compound & case & theory & remark & electron affinity [eV] \\
\hline
GeSb$_{2}$SeTe$_{3}$ & free-standing 2D crystal, uniaxial Δa/a$_{0}$ = +2% at fixed transverse dimensions, with a the shortest lattice vector & PBEsol & doubtful & 5.42 \\